{"compound": "CaCu2Mg", "space_group": "No. 123", "method": "hybrid DFT (HSE06)", "remark": "doubtful: it includes the strain energy of another functional's geometry", "enthalpy of formation [eV per atom]": 0.0}
{"compound": "PtSn4-type IrSn4", "method": "hybrid DFT (HSE06)", "DOS within ~0.4 eV of E_F [states/eV per atom]": 0.303}